Computed values

- bare monoclinic ZrO2(-111), F atom (bonded to Zr of the surface) of reacted hexafluorobutadiene (split into C4F4 (on O and Zr) and 2 × F (on Zr)), coverage 0.75 per nm²: r²SCAN+rVV10 (remark: other products may be lower) distance from adsorbate F to the bonded surface Zr atom 1.94 Å, z − z(top heavy atom of the adsorbate-free surface) 1.1 Å